1. PtS3SeTe (P1): rVV10 volume 23 Å³ per atom
2. L11 CuPt, Cu-site Bi (BiCu), on 1 of 16 sublattice sites: DFT-PBEsol substitution energy 0.9 eV
3. Rh5NiAl4 (P4/mmm): DFT (r2SCAN) lattice constant a 2.973 Å, lattice constant c 14.78 Å
4. Cd2Hg3Te7Zn2 (P1), Hg-site Ga (GaHg) (site 3 of 3), on 1 of 6 sublattice sites: DFT (r2SCAN) (remark: doubtful) substitution energy 0.3 eV
5. Ag4Cu3 (C2/m): DFT (LDA) density of states within about 0.2 eV of the Fermi level 0.278 states/eV per atom
6. lutetium niobate (C2/m), (001)-oriented surface, 13.5 Å thick: hybrid DFT (HSE06) electron affinity 3.6 eV
7. Ag2Br2Cl3Cs3 (Fmmm), Cl-site Te (TeCl) (next to 6 Cs), on 1 of 9 sublattice sites: hybrid DFT (HSE06) substitution energy 3.2 eV
8. C2TaTi (R-3m): HSE12s density of states within about 0.4 eV of the Fermi level 0.208 states/eV per atom